compound  space group  case  functional  surface energy [J/m²]
hexagonal BaScGa  P-62m  (21-31) surface plane  DFT-PBEsol  0.6